DFT results

[r2SCAN] Ca2Si [Fm-3m]: electronic permittivity by r2SCAN = 9.70